First-principles data

Task: estimate the r2SCAN result for the Ti-Co-Cu compound Ti2CoCu (space group I4/mmm).
Answer: density of states within about 0.2 eV of the Fermi energy 0.785 states/eV per atom, spin polarization around the Fermi energy 1.69 % and max. atomic spin moment m_s 0.763 μB

Q: What does r2SCAN give for the Fe-Cu-Ga compound FeCu2Ga (space group P4/mmm)?
A: The density of states within about 0.2 eV of the Fermi energy is 0.576 states/eV per atom, the average band velocity magnitude at E_F is 4.535 10⁵ m/s, the spin polarization around the Fermi energy is -41.69 % and the max. atomic spin moment m_s is 2.675 μB.

Q: What does rMS-RPBEl give for hafnium niobium molybdenum carbide (Hf2Nb3MoC4) (space group P3m1) (on the lattice of Ti2Nb3MoC4)?
A: The density of states within about 0.2 eV of the Fermi energy is 0.640 states/eV per atom.

Q: What does r2SCAN give for strontium silver sulfide (SrAg2S2) (space group I4_1/amd) (-0.75% uniaxial strain along [100])?
A: The calculated E_g is 2.46 eV.

Q: What does optPBE-vdW give for vanadium tin oxide (VSnO4) (space group I4_1md) (spins parallel)?
A: The density of states within about 0.4 eV of the Fermi energy is 0.337 states/eV per atom, the spin polarization around the Fermi energy is 97.48 % and the max. atomic spin moment m_s is 1.002 μB.

Q: What does rev-vdW-DF2 give for bulk Janus 2H-MoSSe?
A: The bulk modulus B is 52 GPa.

Q: What does HSE06 give for the Cs-Rb-Ag-Bi compound CsRbAgBi (space group Amm2)?
A: The volumetric mass density is 5.148 g cm⁻³, the nearest-neighbor distance averaged over all atoms is 3.349 angstrom, the length of lattice vector a is 6.864 angstrom, the lattice constant b is 11.57 angstrom, the lattice constant c is 8.698 angstrom and the minimum nearest-neighbour distance for Bi is 2.792 angstrom.

Q: What does HSE06 give for the V-W-Re compound V2WRe2 (space group R-3m)?
A: The calculated E_g is 0.00 eV.

Q: What does r2SCAN give for the Sc-Ag-In compound Sc5Ag4In (space group P4/mmm) (+2.25% biaxial strain in the (001) plane)?
A: The length of lattice vector a is 3.511 angstrom, the lattice constant c is 16.91 angstrom, the volumetric mass density is 6.144 g cm⁻³, the nearest-neighbor distance averaged over all atoms is 2.986 angstrom, the shortest bond length from In to its first coordination sphere is 3.093 angstrom and the largest In–ligand distance in the first coordination shell is 3.511 angstrom.

Task: estimate the SG4 result for magnesium zinc selenide (MgZn5Se6) (space group P-62m).
Answer: formation energy -0.56 eV/atom

Q: What does PET-OMat-S (machine-learned potential) give for the Pd-Au-In compound PdAuIn4 (space group P4/mmm)?
A: The lowest optical-branch frequency at the BZ center (negative for an imaginary mode) is 69.98 cm^-1.

Q: What does MVS give for the Pd-In-Sn compound Pd9InSn2 (space group P4/mmm)?
A: The density of states within about 0.4 eV of the Fermi energy is 0.550 states/eV per atom.

Q: What does rVV10 give for C6Br6 (space group P21/c)?
A: The calculated E_g is 2.07 eV.

Task: estimate the LDA+U result for C10H24Cu2N4O8 (space group P-1) (at 4 GPa) (remark: not the ground state; doubtful).
Answer: effective mass of electrons 6.06 m0

Q: What does MACE-MPA-0 (machine-learned potential) give for In4AlP3As2 (space group I-4m2) (on the lattice of In4AlP3Sb2)?
A: The elastic tensor component C44 is 33.41 GPa, the Poisson's ratio (Voigt–Reuss–Hill average) is 0.246, the longitudinal wave speed c_L in a polycrystal is 4.324 km s⁻¹, the transverse acoustic velocity v_T in polycrystalline form is 2.510 km s⁻¹ and the elastic Debye temperature θ_D is 270.0 K.

Q: What does PBEsol give for rubidium barium lead telluride (Rb2BaPb2Te4) (space group C2/m)?
A: The mean distance between the rubidium site and the 14 closest atoms is 4.115 angstrom.

Task: estimate the HISS+SOC result for Ag2NiAu (space group P4/mmm) (at 1.5 GPa).
Answer: average band velocity magnitude at E_F 8.498 10⁵ m/s

Task: estimate the HSE06 result for Bi2SbS2 (space group C2/m) (+4.5% biaxial strain in the (001) plane).
Answer: largest Sb–ligand distance in the first coordination shell 3.915 angstrom and out-of-plane strain ε_⊥ for the (001) orientation -3.397 %

Task: estimate the HSE06 result for palladium gold antimonide (PdAuSb4) (space group P4/mmm) (remark: doubtful: it includes the strain energy of another functional's geometry).
Answer: formation energy -0.12 eV/atom

Task: estimate the HSE06 result for Nb2C (space group P-3m1) (+2% biaxial strain in the (11-20) plane, other dimensions held).
Answer: calculated E_g 0.00 eV
Measurements on unstrained NbC0.5 (alloy, orthorhombic) find a band gap of 0 eV (a metal, no gap).

Task: estimate the PBEsol result for Nb2As2P (space group Cm).
Answer: formation energy -0.58 eV/atom

Task: estimate the PBEsol+D3(BJ) result for barium calcium copper oxide (BaCaCu4O6) (space group P2_1/m).
Answer: calculated min. direct gap 0.353 eV

Q: What does PBEsol give for yttrium lanthanum antimonide (Y5La3Sb8) (space group R-3m)?
A: The cell volume per atom is 30.5 A^3/atom.

Task: estimate the PBEsol result for the Fe-Pt-Co-Ni compound Fe4Pt6CoNi (space group P4/mmm) (at 4 GPa).
Answer: density of states within about 0.4 eV of the Fermi energy 1.025 states/eV per atom, spin polarization around the Fermi energy -29.11 % and max. atomic spin moment m_s 2.856 μB

Task: estimate the r2SCAN result for magnesium iron nickel oxide (Mg5FeNi2O8) (space group P4/mmm) (remark: not the ground state).
Answer: formation energy -2.28 eV/atom

Task: estimate the PBEsol result for the Ti-Pt-Ni-Hg compound TiPtNiHg (space group I-4m2).
Answer: formation energy -0.40 eV/atom

Q: What does GLLB-SC give for a free-standing 2D crystal of PbFBr?
A: The calculated min. direct gap is 5.841 eV.

Task: estimate the PBEsol result for BaSiO3 (space group P212121).
Answer: cell volume per atom 15.8 A^3/atom

Q: What does HSE06 give for PbBiSbB2O7 (space group R3)?
A: The volumetric mass density is 6.840 g cm⁻³, the nearest-neighbor distance averaged over all atoms is 1.656 angstrom, the length of lattice vector a is 5.053 angstrom, the lattice constant c is 22.12 angstrom and the mean distance between the lead site and the 6 closest atoms is 2.633 angstrom.

Task: estimate the PBEsol result for Mg2MnAs2O8 (space group P-1).
Answer: cell volume per atom 12.4 A^3/atom

Q: What does rVV10 give for C8H10 (space group P2_1/c) (at 2 GPa) (remark: doubtful)?
A: The hole conductivity effective mass (directional harmonic mean) is 3.777 m0.

Task: estimate the HSE06 result for R-diniobium pentoxide (-1% biaxial strain in the (010) plane).
Answer: length of lattice vector a 12.71 angstrom, lattice constant b 3.836 angstrom, lattice constant c 3.927 angstrom, volumetric mass density 4.613 g cm⁻³, nearest-neighbor distance averaged over all atoms 1.845 angstrom and shortest bond length from O to its first coordination sphere 1.764 angstrom
Measurements on unstrained Nb2O5 (phase not stated) find a density of 4.55 g/cm³.